Computed values

compound & symmetry & case & functional & remark & result \\
\hline
Cs2CdPbI6 & Fm-3m & - & PET-MAD-S 1.6 (machine-learned potential) & - & formation energy -1.30 eV per atom \\
Si$_{2}$CGe & P3m1 & -2.4% uniaxial deformation along [0001] & DFT-PBEsol & - & lowest optical phonon at the zone centre (negative if imaginary) 88.97 cm⁻¹ \\
ordered Cd$_{0.25}$Hg$_{0.25}$Zn$_{0.5}$Te & I$\bar{4}$ & +2.25% uniaxial deformation along [110] & HSE06@PBE & - & calculated smallest direct gap 1.245 eV \\
TiWN2 & R-3m & - & PET-OMAD-S (machine-learned potential) & - & formation energy -1.00 eV per atom \\
Mn$_{3}$PtO & P$\bar{4}$m2 & - & DFT (r2SCAN) & - & density 9.273 g/cm³; mean distance to the nearest neighbour 2.185 Å; lattice constant a 3.987 Å; lattice constant c 4.233 Å; mean distance from the O site to its 6 nearest neighbours 2.037 Å \\
ordered YTa$_{0.5}$Nb$_{0.5}$O$_{4}$ & Immm & - & r²SCAN+rVV10 & doubtful: it includes the strain energy of another functional's geometry & formation energy -3.39 eV per atom \\
GeSSe & P1 & - & DFT-PBE & - & calculated smallest direct gap 1.925 eV \\
NbRu & P4/mmm & +1.2% uniaxial deformation along [110] & DFT-PBE & - & calculated band gap 0.00 eV \\
Mg4SnSiO8 & P3m1 & - & MACE-MPA-0 (machine-learned potential) & - & volume 11.8 Å³ per atom \\
ZrMo3N4 & P-3m1 & P3m1 order with 12% unlike pairs & r²SCAN+rVV10 & - & volume 10.4 Å³ per atom \\
ZrSi$_{2}$N$_{4}$ & R3m & - & HSE06@PBE & - & calculated band gap 3.47 eV \\
Co$_{2}$PtNi$_{2}$ & R3m & (0001)-plane biaxial strain: -1.2% & EAM (force field) & - & volume 11.6 Å³ per atom \\